Computed values

Task: estimate the DFT-r2SCAN result for Ta2Ru (#12) (-2.4% uniaxial strain along [100]).
Answer: density of states within about 0.2 eV of the Fermi level 0.662 states/eV per atom, energy relative to the unstrained cell 6.050 meV/atom and uniaxial stress, positive in tension -4.979 GPa

Q: What does r²SCAN+D3(BJ)-ATM give for Sc2SbS (#59)?
A: The density of states within about 0.2 eV of the Fermi level is 0.460 states/eV per atom.

Q: What does DFT-PBEsol give for elemental silicon (#221)?
A: The density of states within about 0.2 eV of the Fermi level is 0.422 states/eV per atom and the mean Fermi velocity is 13.32 10⁵ m/s.

Task: estimate the DFT-r2SCAN result for PbGe3C (#44) (on the lattice of SnGe3C).
Answer: density of states within about 0.2 eV of the Fermi level 0.192 states/eV per atom

Q: What does DFT (LDA) give for Mn2Ir2Co2GaSi (#115)?
A: The density of states within about 0.2 eV of the Fermi level is 0.361 states/eV per atom, the spin polarisation near the Fermi level is 95.11 %, the largest spin moment on one atom is 3.187 μB, the magnetocrystalline anisotropy per volume (positive for an easy axis) is -0.221 MJ/m³ and the orbital moment of the most magnetic element is 0.074 μB.

Q: What does DFT-r2SCAN give for MnIrO4 (#10) (+1% biaxial strain in the (100) plane) (remark: doubtful)?
A: The density of states within about 0.2 eV of the Fermi level is 0.320 states/eV per atom, the spin polarisation near the Fermi level is 79.72 % and the largest spin moment on one atom is 2.873 μB.

Q: What does r²SCAN+D3(BJ)+SOC give for WRu8 (#139)?
A: The density of states within about 0.2 eV of the Fermi level is 1.037 states/eV per atom.

Q: What does LAK give for Mg3TaSe4 (#65)?
A: The density of states within about 0.2 eV of the Fermi level is 0.450 states/eV per atom.

Q: What does DFT-HSE06 give for NbCu2 (#227)?
A: The density of states within about 0.2 eV of the Fermi level is 0.517 states/eV per atom, the spin polarisation near the Fermi level is -43.75 %, the shear modulus (Hill average) is 59.17 GPa, the Young's modulus (Hill average) is 158.0 GPa, the elastic constant C11 is 261.6 GPa and the elastic constant C12 is 108.8 GPa.

Q: What does DFT-r2SCAN give for Fe2PtNi4 (#44)?
A: The density of states within about 0.2 eV of the Fermi level is 0.821 states/eV per atom, the spin polarisation near the Fermi level is -63.23 % and the largest spin moment on one atom is 3.135 μB.

Task: estimate the optB88-vdW result for Ag4Au5Cu (#10).
Answer: density of states within about 0.2 eV of the Fermi level 0.251 states/eV per atom

Task: estimate the SCAN result for SrCu (R-3m) (+1.5% biaxial strain in the (0001) plane).
Answer: density of states within about 0.2 eV of the Fermi level 0.550 states/eV per atom and mean Fermi velocity 5.355 10⁵ m/s

Q: What does DFT-r2SCAN give for YCuPb (#194)?
A: The density of states within about 0.2 eV of the Fermi level is 0.290 states/eV per atom.

Q: What does MS-PBEl give for Zr5Zn (#123)?
A: The density of states within about 0.2 eV of the Fermi level is 1.263 states/eV per atom.

Q: What does DFT (LDA) give for CaAgCl6 (#166) (on the lattice of BaAgCl6)?
A: The density of states within about 0.2 eV of the Fermi level is 0.358 states/eV per atom.

Task: estimate the DFT-r2SCAN result for Pb2HfNbO6 (#123) (remark: doubtful).
Answer: density of states within about 0.2 eV of the Fermi level 0.417 states/eV per atom

Task: estimate the DFT-PBEsol result for CePt (#63) (+3.6% uniaxial strain along [100], other dimensions held).
Answer: density of states within about 0.2 eV of the Fermi level 3.456 states/eV per atom, mean Fermi velocity 1.149 10⁵ m/s, spin polarisation near the Fermi level 56.50 %, largest spin moment on one atom 0.444 μB, energy relative to the unstrained cell 12.08 meV/atom and uniaxial stress, positive in tension 4.645 GPa

Task: estimate the DFT-r2SCAN result for Mn3B4 (#71) (+2% biaxial strain in the (010) plane, other dimensions held).
Answer: density of states within about 0.2 eV of the Fermi level 0.286 states/eV per atom, spin polarisation near the Fermi level 3.16 % and largest spin moment on one atom 2.546 μB
As measured, unstrained Mn3B4 (Immm) has an ordered moment of 2.92 μB (powder, for Mn, Mn at 2(c) site, neutron diffraction).

Task: estimate the LAK result for Pb2SnHgTe4 (#65).
Answer: density of states within about 0.2 eV of the Fermi level 0.275 states/eV per atom

Task: estimate the vdW-DF2 result for TiTa4Mn5 (#123).
Answer: density of states within about 0.2 eV of the Fermi level 0.546 states/eV per atom

Task: estimate the MN12-SX result for CuZrP2 (#129) (at 1.5 GPa).
Answer: density of states within about 0.2 eV of the Fermi level 0.262 states/eV per atom

Task: estimate the DFT-PBEsol result for Ba2PtCu (#11).
Answer: density of states within about 0.2 eV of the Fermi level 0.621 states/eV per atom, shear modulus (Hill average) 15.44 GPa, Young's modulus (Hill average) 39.82 GPa, energy relative to the R3m structure 21.01 meV/atom, Poisson's ratio (Hill average) 0.289 and longitudinal speed of sound in a polycrystal 2.618 km/s

Q: What does HSE03 give for UPb (#221)?
A: The density of states within about 0.2 eV of the Fermi level is 0.673 states/eV per atom, the spin polarisation near the Fermi level is 23.95 % and the largest spin moment on one atom is 2.975 μB.

Q: What does DFT-PBEsol give for ZrPt7 (#225) (+3% uniaxial strain along [111])?
A: The density of states within about 0.2 eV of the Fermi level is 0.979 states/eV per atom, the energy relative to the unstrained cell is 11.05 meV/atom and the uniaxial stress, positive in tension is 7.598 GPa.

Q: What does PBEsol+SOC give for Lu2AsTe (#194) (on the lattice of Sc2AsTe)?
A: The density of states within about 0.2 eV of the Fermi level is 0.387 states/eV per atom.

Task: estimate the OFR2 result for Co3Ni4 (#146) (+1.5% shear strain between [1-100] and [0001]).
Answer: density of states within about 0.2 eV of the Fermi level 1.074 states/eV per atom, spin polarisation near the Fermi level -72.15 % and largest spin moment on one atom 1.701 μB

Task: estimate the DFT-PBEsol result for RhPdAs (#189) (+2% uniaxial strain along [0001]).
Answer: density of states within about 0.2 eV of the Fermi level 0.280 states/eV per atom, energy relative to the unstrained cell 2.002 meV/atom and uniaxial stress, positive in tension 2.429 GPa

Task: estimate the TPSS result for RuCuZn2 (#123).
Answer: density of states within about 0.2 eV of the Fermi level 0.386 states/eV per atom and mean Fermi velocity 4.616 10⁵ m/s

Task: estimate the PBEsol+SOC result for ReRuIr4 (#10).
Answer: density of states within about 0.2 eV of the Fermi level 0.773 states/eV per atom

Q: What does DFT-PBEsol give for Ti4W5 (I4/mmm) (+3.6% uniaxial strain along [100], other dimensions held)?
A: The density of states within about 0.2 eV of the Fermi level is 1.241 states/eV per atom, the energy relative to the unstrained cell is 17.27 meV/atom and the uniaxial stress, positive in tension is 9.467 GPa.

Q: What does DFT-PBEsol give for Ta2NiSi2 (#127)?
A: The density of states within about 0.2 eV of the Fermi level is 0.572 states/eV per atom, the shear modulus (Hill average) is 98.15 GPa, the Young's modulus (Hill average) is 256.0 GPa, the elastic constant C11 is 317.1 GPa, the elastic constant C12 is 136.0 GPa and the elastic constant C13 is 194.6 GPa.

Q: What does optPBE-vdW give for Ag3Al5 (Cm)?
A: The density of states within about 0.2 eV of the Fermi level is 0.268 states/eV per atom.